LaNi2Zn (space group P63/mmc), -1.5% biaxial strain in the (10-10) plane
functional: GGA-PBEsol
average DOS within approximately ±0.4 eV of the Fermi level: 0.644 states/eV per atom

La2Ag3Pd3Al4 (space group Amm2), -1.6% biaxial strain in the (100) plane
functional: GGA-PBE
average DOS within approximately ±0.4 eV of the Fermi level: 0.515 states/eV per atom
E$_{strained}$ − E$_{unstrained}$: 4.841 meV per atom
average in-plane stress (σ$_{xx}$ + σ$_{yy}$)/2 (tensile > 0): -2.552 GPa

ThCr2Si2-type LaCo$_2$P$_2$ (space group I4/mmm, No. 139), no spin
functional: r²SCAN
average DOS within approximately ±0.4 eV of the Fermi level: 0.738 states/eV per atom

LiNb$_2$O$_5$ (space group Cmcm, No. 63)
functional: AM05
average DOS within approximately ±0.4 eV of the Fermi level: 0.235 states/eV per atom

L12 ZnPt$_3$, on the lattice of NiPt3
functional: AM05
average DOS within approximately ±0.4 eV of the Fermi level: 0.762 states/eV per atom

AgAlTe2 (space group Pm)
functional: DFT-LDA
remark: doubtful: the average over energy may be far from the value at the Fermi level itself, and can even change the other way
average DOS within approximately ±0.4 eV of the Fermi level: 0.466 states/eV per atom

Ta$_5$HfC$_3$Si$_3$ (space group Cm, No. 8), -3% biaxial strain in the (001) plane, other dimensions held
functional: GGA-PBEsol
average DOS within approximately ±0.4 eV of the Fermi level: 0.387 states/eV per atom
E$_{strained}$ − E$_{unstrained}$: 41.99 meV per atom
average in-plane stress (σ$_{xx}$ + σ$_{yy}$)/2 (tensile > 0): -17.42 GPa

SnPb4Si (space group P3m1)
functional: optB88-vdW
average DOS within approximately ±0.4 eV of the Fermi level: 0.279 states/eV per atom

ScB$_5$N$_6$ (space group P-6m2, No. 187)
functional: PBE+D3(BJ)
average DOS within approximately ±0.4 eV of the Fermi level: 0.120 states/eV per atom

TiIrSi (space group Pnma, No. 62)
functional: GGA-PBEsol
average DOS within approximately ±0.4 eV of the Fermi level: 0.640 states/eV per atom

Ti$_6$TaVC$_4$ (space group Cm, No. 8), at 9 GPa
functional: DFT-LDA
average DOS within approximately ±0.4 eV of the Fermi level: 0.632 states/eV per atom

Pd$_2$TeSe$_3$ (space group P2$_1$, No. 4), +1% uniaxial strain along [001], other dimensions held
functional: GGA-PBE
average DOS within approximately ±0.4 eV of the Fermi level: 0.565 states/eV per atom

NbWMo2S8 (space group Imm2)
functional: PBE+D3(BJ)
remark: doubtful
average DOS within approximately ±0.4 eV of the Fermi level: 0.230 states/eV per atom

CrRh$_2$O$_4$ (space group Fd-3m, No. 227)
functional: GGA-PBEsol
remark: doubtful
average DOS within approximately ±0.4 eV of the Fermi level: 0.868 states/eV per atom

WMoTe$_4$ (space group Pm, No. 6)
functional: r²SCAN
average DOS within approximately ±0.4 eV of the Fermi level: 0.270 states/eV per atom

VTaSe$_4$ (space group P-6m2, No. 187), spins ferromagnetic
functional: r²SCAN
average DOS within approximately ±0.4 eV of the Fermi level: 0.305 states/eV per atom
spin polarization around the Fermi energy: -2.69 %
maximum site-projected spin moment: 1.097 μ_B

Th$_2$Sb$_2$TeSe (space group P2$_1$/m, No. 11), at 3 GPa
functional: TPSS
average DOS within approximately ±0.4 eV of the Fermi level: 0.508 states/eV per atom

NbW$_3$S$_5$Se$_3$ (space group Pm, No. 6), +2.25% biaxial strain in the (001) plane
functional: PBE+D3(BJ)
remark: doubtful
average DOS within approximately ±0.4 eV of the Fermi level: 0.253 states/eV per atom

Li$_3$V$_3$NbO$_8$ (space group C2/m, No. 12)
functional: GGA-PBEsol
average DOS within approximately ±0.4 eV of the Fermi level: 0.450 states/eV per atom
spin polarization around the Fermi energy: 11.74 %
maximum site-projected spin moment: 1.514 μ_B

Ta2NbC3 (space group C2/m)
functional: GGA-PBEsol
average DOS within approximately ±0.4 eV of the Fermi level: 0.318 states/eV per atom

SnSb (space group P-6m2, No. 187)
functional: rSCAN
average DOS within approximately ±0.4 eV of the Fermi level: 0.500 states/eV per atom

MoTeO$_6$ (space group Pmn2$_1$, No. 31), +1% biaxial strain in the (010) plane
functional: rev-vdW-DF2
remark: doubtful
average DOS within approximately ±0.4 eV of the Fermi level: 0.176 states/eV per atom

MoCoSi (space group Amm2, No. 38), +1.5% uniaxial strain along [001], other dimensions held
functional: GGA-PBEsol
average DOS within approximately ±0.4 eV of the Fermi level: 0.693 states/eV per atom
E$_{strained}$ − E$_{unstrained}$: 3.608 meV per atom
tension-positive uniaxial stress: 6.530 GPa

Ga2NP (space group Amm2)
functional: PBE+D3(BJ)
average DOS within approximately ±0.4 eV of the Fermi level: 0.054 states/eV per atom

ZrWN$_2$ (space group P-6, No. 174)
functional: GGA-PBE
average DOS within approximately ±0.4 eV of the Fermi level: 0.166 states/eV per atom

ZrWMo$_2$Se$_2$Te$_6$ (space group Pm, No. 6)
functional: DFT-LDA
average DOS within approximately ±0.4 eV of the Fermi level: 0.435 states/eV per atom

Cr$_5$Se$_8$ (space group P-3m1, No. 164), at 2 GPa
functional: GGA-PBEsol
average DOS within approximately ±0.4 eV of the Fermi level: 0.467 states/eV per atom
spin polarization around the Fermi energy: 65.64 %
maximum site-projected spin moment: 2.663 μ_B

pyrite-type NiS$_2$, +2% biaxial strain in the (001) plane, other dimensions held
functional: DFT-LDA
average DOS within approximately ±0.4 eV of the Fermi level: 0.698 states/eV per atom
E$_{strained}$ − E$_{unstrained}$: 9.803 meV per atom
average in-plane stress (σ$_{xx}$ + σ$_{yy}$)/2 (tensile > 0): 5.362 GPa

Cu2CdSnO4 (space group P-3m1)
functional: DFT-LDA
average DOS within approximately ±0.4 eV of the Fermi level: 0.438 states/eV per atom
maximum site-projected spin moment: 0.000 μ_B

Pt$_2$TiCu$_9$ (space group P4/mmm, No. 123)
functional: DFT-LDA
average DOS within approximately ±0.4 eV of the Fermi level: 0.620 states/eV per atom

FeZn13 (space group C2/m), +2% biaxial strain in the (001) plane, other dimensions held
functional: GGA-PBE
average DOS within approximately ±0.4 eV of the Fermi level: 0.325 states/eV per atom
spin polarization around the Fermi energy: -13.72 %
maximum site-projected spin moment: 0.969 μ_B
average in-plane stress (σ$_{xx}$ + σ$_{yy}$)/2 (tensile > 0): 3.510 GPa

HfTa3O8 (space group Pmmm)
functional: r²SCAN
average DOS within approximately ±0.4 eV of the Fermi level: 0.356 states/eV per atom